DFT results

At the DD-PBE0 on HSE06 geometries level, Zn substituting for B in c-boron nitride (charge 0, spin 1/2, about C3v symmetry, nucleus: N with 3 B at 1.50 to 1.53 Å and 1 Zn at 1.81 Å, 2.96 Å from the atom with the most spin, mean of 3 alike) shows an isotropic ¹⁴N hyperfine coupling a of 1.25 MHz, an axial ¹⁴N hyperfine coupling b (A∥ = a + 2b) of 3.07 MHz, a quadrupole coupling eQVzz/h of ¹⁴N of -1.76 MHz and a net spin on the atom (in its Voronoi cell) of 0.048 electrons. According to RPBE on r2SCAN geometries, Sc substituting for Co in cobalt disilicide (CoSi$_{2}$) (Fm$\bar{3}$m, cubic) (chemical-potential range limited by precipitation of the pure elements or by vacancies forming spontaneously, without other compounds as competing phases) (remark: not checked against measurements) has a solution energy (Co-rich, Sc from bulk Sc) of 2.91 eV and a solution energy (Si-rich, Sc from bulk Sc) of 1.67 eV. At the RPBE on r2SCAN geometries level, substitutional Na on the Ta site in amorphous Ta$_{4}$N (avg. over sites) (remark: not checked against measurements; a learned potential made the glass) shows a substitution energy (against bulk Na and bulk Ta) of 2.74 eV. According to PBEsol ΔSCF on r2SCAN+rVV10 geometries, a surface Hf atom (bonded to 6 O, and to O of the adsorbate; 1.6 Å below the adsorbate-free surface's top heavy atom) beside reacted W(CO)6 (turned into C6H2NO6W (with NH2 from the slab, on Hf)) on monoclinic HfO$_{2}$(001) after amination, with bridge-bonded NH$_{2}$ at 3.8 nm⁻² and bridge-bonded OH at 3.8 nm⁻² (surface coverage 0.95 nm⁻²) (remark: its lab check passed, but had no case like this; the surface is metastable, as it has a lower form; other products may be lower; less sure for a transition metal in a compound) has a core-level Hf 4f7/2 binding-energy shift (relative to the substrate's own line) of 0.02 eV. According to r2SCAN molecular dynamics, one impact of a neutral 25 eV Cl atom on bare (0001) surface of β-Si$_{3}$N$_{4}$ in a reconstructed form (incident along the normal, aimed at a point 0.1 Å from the highest Si atom, on a line that passes 0.10 Å from Si 0.6 Å below the top and 1.66 Å from N at the top, slab at 0 K, at the moment of the greatest force on the projectile) (remark: one trajectory, not a mean) has a force on the projectile of 64.5 eV/Å, a distance from the projectile to the nearest Si atom of 1.41 Å, a depth of the projectile (below the host's highest atom, negative above it) of -0.75 Å and a kinetic energy of the projectile of 6.46 eV. According to PBEsol, Tb-doped monoclinic Hf$_{0.5}$Zr$_{0.5}$O$_{2}$ (P21/c) with Tb on 18.8% of cation sites and charge-compensating vacancies on 4.69% of O sites (fully relaxed Hf$_{13}$Zr$_{13}$Tb$_{6}$O$_{61}$ supercell, one special quasi-random structure) (remark: not checked against measurements) has a mean optical permittivity of 4.91. According to r²SCAN, an O atom (bonded to 1 In and 2 Ga; 3.94 Å from the defect) at interstitial H (charge -1; as H on metal; nearest metals In at 1.9 Å, In at 2.0 Å, Ga at 3.2 Å, Ga at 3.2 Å and In at 3.5 Å) in amorphous indium-gallium oxide (1:2 In:Ga) (remark: not checked against measurements; a learned potential made the glass; usually not the lowest form at this charge; includes a lasting rearrangement of the glass; without the cell's charged background, about 0.2 eV higher per unit of positive charge; with the core hole its sign may differ) has an initial-state O 1s binding-energy shift (relative to its element's mean in the defect-free film) of 0.22 eV and an initial-state O 1s binding-energy shift (relative to the same atom without the defect) of 0.07 eV. According to r2SCAN+rVV10 in VASP, ZrCl$_{4}$ adsorbate on a clean GaP(110) substrate (molecular adsorption, coverage 0.80 nm⁻²) (remark: this method missed its lab check) has an adsorption energy (negative if bound) of -1.50 eV. At the harmonic transition-state theory on RPBE//rev-vdW-DF2 level, the reaction Rh(EtCp)(chd)* + O* → Rh(cyclo[CH2CHCHCHCHCH])(EtCp)* + OH* on Rh(100) (chd: 1,3-cyclohexadiene) (remark: an adsorbate's ring lies on the surface, and has nearly left its metal) shows a log10 of the backward rate constant in s⁻¹ (300 °C, per site at unit coverages) of -14.5. According to HSE06 on r2SCAN geometries, a Zn atom (bonded to 4 O; 2.00 Å from the defect) at an O vacancy (charge +2; the missing O was bonded to 4 Zn; nearest metals Zn at 2.0 Å, Zn at 2.1 Å, Zn at 2.1 Å, Zn at 2.3 Å and Ga at 3.3 Å) in amorphous phase of In-Ga-Zn-O with 5:1:6 cation stoichiometry (remark: such values missed their lab check; a learned potential made the glass) has a quadrupole coupling C_Q of ⁶⁷Zn of 34.5 MHz. According to LAK on r2SCAN geometries, an O atom (bonded to 2 Ga at 1.84 Å) in amorphous In-Ga-Zn oxide (In:Ga:Zn = 2:3:1) (defect-free, quenched sample 7) (remark: such values missed their lab check; a learned potential made the glass) has a quadrupole coupling C_Q of ¹⁷O of 4.75 MHz. According to ωB97M-V//ωB97X-D3(BJ), the gas-phase dissociative ionization e⁻ + V(NtBu)I3 → V(NtBu)I2⁺ + I + 2 e⁻ (remark: not checked against measurements; includes a large, rough spin-orbit shift) has a thermochemical threshold energy at 0 K of 10.23 eV. According to r2SCAN+rVV10 on r2SCAN geometries, an extra Mn atom in organosilicate glass (SiCOH), CH$_{2}$ bridge fraction 25% (q = 0, mean over supercells) (remark: not checked against measurements; the glass is a bond-switching model; a lower path may be missing) has a barrier to migrate 10 Å from its lowest site of 2.27 eV. At the DD-r2SCAN level, C substituting for O neighboring a Li interstitial defect in alpha-quartz silicon dioxide (total magnetization (μB): 1 for q = +2, 2 for q = +1, metastable minimum for q = +1) (remark: one charge is never the lowest (negative U); the pair isn't bound at some charges) shows a mass-weighted displacement ΔQ between the charge states (+2/+1) of 9.53 amu^½ Å and a largest displacement of an atom between the charge states (+2/+1) of 1.07 Å. At the harmonic transition-state theory on RPBE//rev-vdW-DF2 level, CH$_{3}$OH* decomposition to CH$_{3}$O* and H* on the (321) face of molybdenum carrying 1.8 acetylacetonate groups per square nanometer (1.67 nm² cell, acac: acetylacetonate) (remark: the layer has a lower arrangement that the search missed; any barrier to entering the layer is left out) shows a log10 of the reaction probability per collision from the gas (300 °C, if the layer doesn't block it) of -7.7. At the r2SCAN+rVV10 level, an α-In$_{2}$Se$_{3}$-type monolayer of In$_{2}$SeTe$_{2}$ (Se-In-Te-In-Te from the bottom) (uniform switching at fixed lattice from fourfold-below, sixfold-above, s = path length summed over all atoms, polar form having its fourfold metal below) (remark: not checked against measurements; rough, as the gap is nearly or fully closed) shows an energy relative to the start at s = 5.27 Å of 13.3 meV per 5-atom cell. According to HSE06 on r2SCAN geometries, an O atom (of a hydroxyl; neighbours In at 2.12 Å (which has 5 O), In at 2.21 Å (6 O); H at 0.993 Å; 0.99 Å from the defect) at interstitial H (charge +1; as a hydroxyl; nearest metals In at 2.6 Å, In at 2.7 Å, In at 2.8 Å, In at 2.9 Å and In at 3.1 Å) in amorphous In-Zn oxide (In:Zn = 5:1) (remark: such values missed their lab check; a learned potential made the glass; the sign means little, as η is near 1) has a quadrupole coupling C_Q of ¹⁷O of 5.32 MHz and a field-gradient asymmetry η of 0.87. At the r2SCAN+rVV10 level, the band of the C-H stretch of CH2 bonded to C and two Ru (the higher in wavenumber of 2 such; one mode per cell) at the reacting site after the step ZnEt2 → ZnEt* + Et* on Ru(0001)-(2×2)-O (hcp hollow, 1/4 ML) (1.0 nm² per periodic cell) (remark: such values missed their lab check in r2SCAN+rVV10; the product may have lower forms) shows a harmonic wavenumber of 3030 cm-1, an anharmonic wavenumber (Morse estimate) of 2896 cm-1 and a harmonic wavenumber with D in place of H of 2225 cm-1. At the DD-r2SCAN + one-dimensional multiphonon theory with HSE06 coupling level, Fe substituting for Ga neighboring a H interstitial defect in beta-gallia (at the Ga site with 6 O neighbors (average distance 2.00 Å), spin moment 5 μB in the +1 charge state and 4 μB in the 0 charge state, with the +1 charge state in a metastable structure) (remark: other routes probably dominate; such values missed their lab check badly, and real capture can be far faster) shows a direct multiphonon capture cross-section at 300 K (electron capture at charge +1) of 1.5e-17 cm². According to LAK on r2SCAN geometries, an In atom (bonded to 5 O and 1 H; to 5 O without the defect; 1.88 Å from the defect) at interstitial H (charge -1; as H on metal; nearest metals In at 1.8 Å, In at 1.9 Å, In at 3.0 Å, In at 3.1 Å and In at 3.1 Å) in amorphous indium-gallium oxide (3:1 In:Ga) (remark: such values missed their lab check, which had only other elements; a learned potential made the glass; usually not the lowest form at this charge) has a quadrupole coupling C_Q of ¹¹⁵In of -237 MHz. At the r2SCAN molecular dynamics level, the recoil ejection of F from the surface of rearranged form of fluorinated rutile TiO2(110), with terminal F and bridging F (outward normal impulse on an outermost fluorine atom bound to 1 surface titanium atom, recoil energy 6.419 eV, one trajectory in a 1.15 nm² simulation cell at 0 K) shows a gain in potential energy (at 7.01 fs) of 1.69 eV, a gain in potential energy (at 15.67 fs) of 3.43 eV, a gain in potential energy (at 26.98 fs) of 4.59 eV, a gain in potential energy (at 38.99 fs) of 5.15 eV and a gain in potential energy (at 56.27 fs) of 5.29 eV. At the PBE0-D3(BJ)//ωB97X-D3(BJ) level, an intermediate of the gas-phase oxidative addition Ir(C2H4)(acac) + CH4 → IrH(C2H4)(acac)(CH3) (singlet, with both the old and the new bonds; acac: acetylacetonate) (remark: not checked against measurements) shows an enthalpy at 298 K relative to the separated reactants of -77.7 kJ/mol. According to optB88-vdW//rev-vdW-DF2, the reaction Ru(dmbd)(CO)3* → Ru(CO)3* + dmbd* on Al-terminated RuAl(100) precovered with 22.3 Ru per nm² (1.61 nm² cell, dmbd: 2,3-dimethylbutadiene) (remark: the same calculation in rev-vdW-DF2 missed its lab check on clean surfaces' barriers; the surface itself rearranges; the layer rearranges into a higher form than its reference, and a lower one may exist; the search may have missed a lower arrangement of the layer; no saddle was found on the path) has an energy of the proposed path's top relative to the gas-phase reactant of -5.03 eV. According to r2SCAN+rVV10, one H2 molecule in As$_{2}$Se$_{3}$ glass (energetically preferred site in one glass model, centered 3.09 Å from the nearest atom of the unperturbed network, closest approach H–Se at 2.98 Å) (remark: not checked against measurements; a learned potential made the glass) has a solution energy (from the free gas, negative if bound) of -0.09 eV and a zero-point correction to the solution energy of 0.07 eV.